GaBAl3N5 [Cm, monoclinic] by WC (remark: doubtful: it includes the strain energy of another functional's geometry) => energy of mixing from Ga2Al3N5 and B2Al3N5 in the Imm2 structure 40.69 meV/atom